compound & symmetry & case & measured & theory & remark & result \\
\hline
YGaSe2 & Pm & - & - & r²SCAN & - & calculated E_g 0.70 eV \\
Cd2HgSeTe2 & Cm & - & - & GGA-PBEsol & - & mean atomic volume 32.2 Å³ per atom \\
CoIrSi₄ & R-3m, rhombohedral & - & - & HSE & - & bulk modulus 202 GPa \\
AsSbOS2 & P4/nmm & - & - & HSE06+D3(BJ) & without LO-TO splitting & highest phonon wavenumber at q = 0 (without LO–TO splitting) 524 cm^-1 \\
Pt₂Cd & P-3m1, trigonal & - & - & HSE & - & calculated E_g 0.00 eV \\
TiNb₃CN₃ & Pm-3m, cubic & - & - & r²SCAN & - & ΔE_f -1.21 eV per atom \\
BaLu₂O₄ & Fd-3m, cubic & - & - & r²SCAN+D3(BJ)-ATM & - & mean atomic volume 16.6 Å³ per atom \\
Ge₅SSe₃Te & R3m, rhombohedral & +0.5% biaxial strain in the (0001) plane & - & GGA-PBEsol & - & lowest Γ-point phonon frequency excluding acoustic modes (imaginary reported as negative) 40.77 cm^-1 \\
CuAu-ordered copper indium selenide & - & - & CuInSe2 (I-42d): formation enthalpy = -200 kJ/mol & LDA & - & ΔE_f -0.40 eV per atom \\
Zn₂ScGa₃O₈ & R-3m, rhombohedral & on the lattice of Zn2AlGa3O8 & - & r²SCAN & - & average nearest-neighbor distance 1.946 Å; avg. NN distance at the Sc site (6 neighbors) 2.046 Å \\
Cs₃CdH₅ & I4/mcm, tetragonal & - & - & r²SCAN+D4 & - & ΔE_f -0.30 eV per atom \\
Ni₄Au & R-3m, rhombohedral & at 8 GPa & - & r²SCAN & - & average DOS within approximately ±0.2 eV of the Fermi level 1.104 states/eV per atom; spin polarization near the Fermi level -74.09 %; maximum spin magnetic moment on a single atom 0.833 μ_B \\
Sc₃BiSeTe₅ & Cm, monoclinic & -2% biaxial strain in the (100) plane & - & r²SCAN+rVV10 & without LO-TO splitting & highest phonon wavenumber at q = 0 (without LO–TO splitting) 269 cm^-1 \\
hcp Cd & P63/mmc & at 6 GPa & - & LDA & doubtful: the k-mesh, or the interpolation on it, may be too coarse & ρ_0λ within the basal plane 10.80 10⁻¹⁶ Ω m²; ρλ along the c-axis 7.564 10⁻¹⁶ Ω m² \\
ReInAl₂ & I4/mmm, tetragonal & - & - & r²SCAN & without LO-TO splitting & highest phonon wavenumber at q = 0 (without LO–TO splitting) 316 cm^-1 \\
Sn₂S₂SeTe & P3m1, trigonal & -1% uniaxial strain along [1-100] & - & vdW-DF-cx & - & mean atomic volume 25.7 Å³ per atom \\